## ligand detachment from adsorbed Ir(cyclo[C(CHCH₃)CHCHCHCH])(cod) to form Ir(cod)* and cyclo[C(CHCH₃)CHCHCHCH]* on Ir(211), cod: 1,5-cyclooctadiene
r²SCAN+rVV10//rev-vdW-DF2 results
remark: this method puts whole depositions too far uphill
reaction energy relative to isolated adsorbed species, without coadsorbate interactions: -1.38 eV

## a-InGaZnO₄ (low density, 4.75 g/cc), Ga atom (bonded to 5 O; to 4 O without the defect; 2.81 Å from the defect) at an O vacancy holding two H (charge +2; as one H on metal and a hydroxyl; the missing O was bonded to 1 Ga and 2 Zn; nearest metals Ga at 1.8 Å, Zn at 2.5 Å, Zn at 2.8 Å, In at 3.1 Å and Ga at 3.7 Å)
HSE06 on r²SCAN geometries results
remark: such values missed their lab check; a learned potential made the glass; the sign means little, as η is near 1
C_Q (e²qQ/h) of ⁷¹Ga: -23.9 MHz

## one Cl atom replacing one O atom in amorphous In-Ga-Zn oxide (In:Ga:Zn atomic ratio 2:2:1), n-type limit (EF at the CBM), references ½Cl₂ and ½O₂
r2SCAN meta-GGA results
remark: a learned potential made the glass; not checked against measurements
σ(E_f) over sites, q = +1: 0.72 eV

## Si in place of Hf at the 180° domain wall on (100) in polar orthorhombic (Pca21) Hf0.5Zr0.5O2, with the tetragonal pattern kept and the polar layers in register, cations ordered in planes that alternate along c, charge 0, defect at (0, 0, 0) of the non-polar parent's cell, one defect per 51 Å² of wall
r²SCAN+rVV10 results
remark: not checked against measurements; the defect partly reverses its neighbours; the wall slides freely from some places; the fixed cell favours places midway through a step; the wall is held partway through a step, so it depends on the defects' spacing
defect–domain-wall binding energy (positive = attractive): 0.369 eV